Computed values

15R-SiC, -0.8% [11-20] uniaxial strain; r²SCAN; ΔE vs. the undeformed cell 1.046 meV/atom; uniaxial stress (tension positive) -4.076 GPa
scheelite LaNbO4, biaxially strained by -0.8% in the (001) plane; WC; ΔE vs. the undeformed cell 1.444 meV/atom; ⟨σ∥⟩ (tension positive) -2.075 GPa